Compound, Space group, System, lab value, Method, Remark, Mean electron effective mass [m_e]
Cs3BiSbBr9, P3m1, "+2.4% uniaxial strain along [1-100], other dimensions held", -, PBE, -, 0.46
Mg₃CdZn₂Te₆, No. 156, -, -, revPBE, -, 0.12
Zn₂TiSiO₆, No. 146, -, -, PBEsol, doubtful, 3.42
KNaH4N2, Pm, at 1.5 GPa, -, LDA, -, 0.39
cubic GeTiO₃, -, -, -, PBEsol, -, 0.27
3R-MoSSe, No. 160, biaxially strained by -1% in the (0001) plane, -, GLLB-SC, -, 0.54
HfO₂, No. 12, biaxially strained by -1.6% in the (100) plane, -, GLLB-SC, doubtful, 0.53
Pb₂SnTiO₆, No. 99, -, -, r2SCAN, -, 0.55
Pb₃Ge₂Te₅, No. 166, -, -, PBEsol, -, 0.11
4H-Si, -, biaxially strained by +1% in the (11-20) plane, unstrained Si (phase not stated): electron mass = 0.19 m_e (smallest effective mass), GFN1-xTB (tight binding), -, 0.39
YNbO₄, No. 4, uniaxial [001] strain of +2.25%, -, PBEsol, -, 1.83
Pt₄SeS₇, -, "two-dimensional crystal, +2% in-plane biaxial strain", -, GFN1-xTB (tight binding), -, 0.70